According to r2SCAN meta-GGA, Rh<sub>7</sub>Pd (space group Fm-3m) has a reflectance (450 nm) of 77 %, a reflectance (550 nm) of 82 %, a reflectance (633 nm) of 83 % and a reflectance (650 nm) of 83 %.
At the r2SCAN meta-GGA level, ScRhCuSi<sub>2</sub> (space group I-4m2) shows a reflectance (450 nm) of 40 %, a reflectance (550 nm) of 50 %, a reflectance (633 nm) of 52 % and a reflectance (650 nm) of 52 %.